CGe13Si2 (#156) by r2SCAN → average volume per atom 21.1 Å³/atom
C2As2F12N2Te4 (#14) by rVV10 → average volume per atom 18.5 Å³/atom
Lu4CuIn3 (#123), +2.4% equibiaxial strain in (001) by r2SCAN → cell parameter a 3.491 Å, unit-cell edge length c 15.55 Å, crystallographic density D_x 9.709 g/cm^3, average nearest-neighbor distance ⟨d_NN⟩ 3.112 Å, shortest center-to-vertex distance in the Cu coordination polyhedron 2.948 Å, longest Cu–neighbour distance in the first coordination sphere 2.948 Å
AuTaNbSb3 (#24) by PET-OMat-S (machine-learned potential) → average volume per atom 21.3 Å³/atom